Simulation summary

formula & space group & theory & result \\
\hline
Cd$_4$Be$_3$Si$_3$O$_{12}$S & P$\bar{4}$3n & DFT (r2SCAN) & ΔH$_f$ -2.42 eV/atom \\
KCuUTe3 & Cmcm & r2SCAN+rVV10 & uranium 5f band centre (filled states only, valence band top at zero) -0.51 eV; Te 5s electron count per atom (filled states) 1.7; tellurium 5s band centre (filled states only, valence band top at zero) -10.64 eV; Te 5p electron count per atom (filled states) 4.5; tellurium 5p band centre (filled states only, valence band top at zero) -2.22 eV \\
PdAsTe$_4$ & P2/m & r2SCAN+rVV10 & closest Pd–Te contact distance 2.70 Å; closest As–Te contact distance 2.80 Å \\
ZrTiRh$_4$Zn$_2$ intermetallic & P4/mmm & DFT (r2SCAN) & CIE L* 71; a* value 13; CIE 1976 b* coordinate -11; C*$_{ab}$ 17 \\
Ca$_4$PtCu$_3$ intermetallic & Pmm2 & DFT (r2SCAN) & mean atoms-in-molecules (AIM) basin volume for Ca 15.6 Å3; mean atoms-in-molecules (AIM) basin volume for Pt 35.8 Å3; mean atoms-in-molecules (AIM) basin volume for Cu 29.6 Å3 \\
Ag5Zn6Ga & Immm & DFT (r2SCAN) & free-carrier plasma frequency 7.51 eV; Fermi velocity v$_F$ (rms) 12.5 ×10⁵ m/s; electrical resistivity times electron MFP 11.3 ×10⁻¹⁶ Ω m²; minimum unscreened plasma frequency 6.63 eV; maximum plasma frequency 8.22 eV; product of resistivity and electron mean free path along the most favourable axis 9.74 ×10⁻¹⁶ Ω m² \\
Pt$_8$Cu$_2$Al intermetallic & C2/m & DFT (r2SCAN) & mean atomic volume 14.5 A^3/atom \\
MgSb2H4F16 & P-1 & r2SCAN+rVV10 & effective mass of holes at 15° to the ac-plane normal 15 m_0; hole effective mass at 24 degrees from the crystallographic a direction 31 m_0; effective mass of holes at an angle of 13° to [101] 46 m_0 \\
La2Ir2In & P4/mbm & DFT (r2SCAN) & free-carrier plasma frequency 3.05 eV; Fermi velocity v$_F$ (rms) 4.42 ×10⁵ m/s; electrical resistivity times electron MFP 24.4 ×10⁻¹⁶ Ω m²; minimum unscreened plasma frequency 2.66 eV; maximum plasma frequency 3.72 eV; product of resistivity and electron mean free path along the most favourable axis 16.7 ×10⁻¹⁶ Ω m² \\
PtAgAu$_6$ intermetallic & P4/mmm & DFT (r2SCAN) & interband part of Im ε(ω) at a photon energy of 3 eV 8.1; interband part of Im ε(ω) at a photon energy of 5 eV 5.3 \\
La$_3$Au$_2$Ga$_4$ intermetallic & C2/m & DFT (r2SCAN) & spectral extent of optical hyperbolicity 0.00 eV; avg. Im ε$_{inter}$ for λ from 800 to 2500 nm 33 \\
strontium calcium tin nitride (SrCaSnN) & Cmcm & DFT (r2SCAN) & bulk modulus 49 GPa \\